First-principles data

formula, symmetry, case, theory, remark, result
ordered Ca2Si0.5Ge0.5, P4/mmm, "As_Ge, 1 of 4 replaced", DFT (PBEsol), "doubtful: the moment doesn't fit the electron count, so bands are partly filled on this k-mesh", computed largest energy gap near the Fermi level 0.338 eV; computed energy gap between occupied and unoccupied states 0.000 eV
ordered Hg0.25Zn0.75S, Pm, (010) biaxial strain ε = +2% (a {11-20} plane of the underlying hexagonal structure), DFT (LDA), -, computed largest energy gap near the Fermi level 0.810 eV; computed energy gap between occupied and unoccupied states 0.810 eV
Li2MnN2, P-3m1, -, B3LYP, -, computed largest energy gap near the Fermi level 2.355 eV; computed energy gap between occupied and unoccupied states 2.355 eV; maximum atom-resolved spin moment 2.721 μB
In2SeS, -, "As substituting for Se in a sheet, 1 in 8", DFT (PBEsol), -, computed largest energy gap near the Fermi level 1.131 eV; computed energy gap between occupied and unoccupied states 0.202 eV